According to DFT (r2SCAN), an oxygen dopant on a nitrogen site in Ba3 Fe1 N3 in No. 176 (sublattice concentration 1/12) has an electronic density of states near the Fermi level (within about 0.4 eV) of 0.285 states/eV per atom, a spin polarisation of the electronic states near the Fermi level of 8.56 %, a cell spin magnetic moment of 0.957 μB and a largest local magnetic moment (spin contribution) of 2.379 μB.

At the DFT (r2SCAN) level, a neutral magnesium-on-scandium antisite (site 1 of 3) in Mg1 Pt4 Sc5 in No. 123 (40 atoms/cell) shows an avg. 1NN radial relaxation around the defect (+ outward, − inward) of 0.004 Å and a maximum host-atom displacement Δr_max of 0.078 Å.

According to r2SCAN+rVV10, the (0 0 1) surface of As2 S1 Sc3 in No. 71 (11.3-Å-thick slab) has a specific surface energy of 1.7 J m-2.

According to OFR2, Br1 S11 Ta6 in No. 143 (well-separated dopants) (remark: doubtful: it includes the strain energy of another functional's geometry) has a defect pairing energy (negative when pairing is favourable) of -0.278 eV.

According to r2SCAN+D3(BJ)+SOC, a hafnium dopant on a tantalum site (8-fold site) in Al3 Ta4 in No. 191 (sublattice concentration 1/16) (remark: doubtful: it includes the strain energy of another functional's geometry) has a substitution energy of 0.0 eV.

At the HSEsol level, In6 Pt7 Rh1 Sc2 in No. 6 shows a theoretical bandgap of 0.0 eV.

According to r2SCAN+SOC, a silver dopant on a palladium site (site 1 of 4) in Hf2 Pd9 Sn1 in No. 123 (sublattice concentration 1/18) has an electronic density of states near the Fermi level (within about 0.4 eV) of 0.254 states/eV per atom.

At the DFT (r2SCAN) level, a (0001)-cut slab of Li (elemental lithium) (~15 Å thick, outermost Li replaced by Mg) shows an electronic density of states near the Fermi level (within about 0.2 eV) of 0.487 states/eV per atom.

At the MGGAC level, La4 Mg3 Y1 in No. 123 shows an electronic density of states near the Fermi level (within about 0.2 eV) of 1.121 states/eV per atom.

At the AM05 level, the (11-20) surface of La2 Pd1 Pt3 Sn2 in No. 156 (11.5-Å-thick slab) shows a theoretical bandgap of 0.0 eV.

According to hybrid DFT (HSE06), Ba1 Ca1 Ga2 Si2 in No. 194 has an electronic density of states near the Fermi level (within about 0.4 eV) of 0.335 states/eV per atom.

At the PET-MAD-S 1.6+D3(BJ) (machine-learned potential) level, ordered AlAs0.4Sb0.6 in No. 8 shows a bulk modulus B of 58 GPa.

At the r2SCAN-L level, AsSb5 in Cm shows an electronic density of states near the Fermi level (within about 0.4 eV) of 0.129 states/eV per atom.

At the MS0 level, bcc elemental tantalum shows an electronic density of states near the Fermi level (within about 0.4 eV) of 1.308 states/eV per atom.

According to HSE06+D3, a two-dimensional crystal of ReTe2 (rhenium ditelluride) in No. 2 (2 layers thick) has an ionization potential of 4.9 eV.

At the DFT (PBEsol) level, Hg substituting for Al (6-fold site) in Nb6Al7 in R-3m (1 in 28) shows a substitution energy of 0.3 eV.

According to r2SCAN+SOC, a gallium dopant on a zinc site in As1 Ba2 F2 Sb1 Zn2 in No. 99 (sublattice concentration 1/8) (remark: doubtful) has a substitution energy of 0.4 eV.

At the DFT (r2SCAN) level, an iridium dopant on a silicon site (site 3 of 4) in 8H-carborundum (4.17% Ir substitution) shows a lattice constant a of 3.091 Å, a unit-cell parameter c of 20.20 Å, a mean distance between the dopant and its 4 nearest neighbours of 2.022 Å and a volumetric strain based on volume per atom of 1.203 %.

According to DD-r2SCANH, Ba3 O9 Sn1 Ti2 in No. 164 has a theoretical max. energy gap near EF of 4.403 eV and a theoretical energy of the lowest unoccupied state relative to the highest occupied state of 4.403 eV.

At the DFT-LDA level, a neutral Tl vacancy in cubic perovskite TlMnCl3 in Pm-3m (30-atom cell) (remark: doubtful) shows a cell spin magnetic moment of 0.005 μB and a largest local magnetic moment (spin contribution) of 4.404 μB.

At the DFT (r2SCAN) level, a (11-20) film of Sc2SiS (about 7 Å thick ({110} on the underlying cubic axes), with Y for the outermost Sc) (remark: doubtful) shows an electronic density of states near the Fermi level (within about 0.2 eV) of 0.351 states/eV per atom.

At the r2SCAN+D4 level, a selenium dopant on a tellurium site (site 2 of 4) in Cd1 Hg2 Te3 in No. 25 (sublattice concentration 1/12) shows a substitution energy of -0.1 eV.

At the hybrid DFT (HSE06) level, the (11-20) surface of Ga1 Te1 Y2 in No. 166 (10.1-Å-thick slab) shows a work function Φ of 3.1 eV.

According to vdW-DF-cx, IrRuRh3Pt2 in Cm has an electronic density of states near the Fermi level (within about 0.4 eV) of 1.285 states/eV per atom.

According to r2SCAN+rVV10, Br4 O3 W2 in No. 12 has a formation energy of -1.5 eV/atom.

According to DFT (PBEsol), Y2ZnGe in C2/m has a bulk modulus B of 74 GPa.

According to HSE06+D3(BJ), Cu1 O3 S1 in No. 12 has a theoretical energy of the lowest unoccupied state relative to the highest occupied state of 2.590 eV and a largest local magnetic moment (spin contribution) of 0.727 μB.

According to hybrid DFT (HSE06), the (0 1 0) surface of Cd1 Ge2 O6 Sn1 in No. 15 (10.0-Å-thick slab) (remark: doubtful: it includes the strain energy of another functional's geometry) has a specific surface energy of 0.4 J m-2.

At the optB88-vdW level, a two-dimensional crystal of ordered NiSe0.5S1.5 in No. 164 (2 layers thick) (remark: doubtful) shows a work function Φ of 5.5 eV.

According to hybrid DFT (HSE06), Ca1 Ga4 V2 in No. 139 has an electronic density of states near the Fermi level (within about 0.4 eV) of 0.368 states/eV per atom.

At the DFT (r2SCAN) level, a neutral N interstitial in Zr2Ta4C5Si in Pm (24-atom cell, from the pure elements) shows a formation energy of 0.2 eV.

At the DFT (r2SCAN) level, a neutral Cu vacancy (4-fold site) in La2AgCu3As4 in P-4m2 (30-atom cell) shows an electronic density of states near the Fermi level (within about 0.4 eV) of 0.186 states/eV per atom.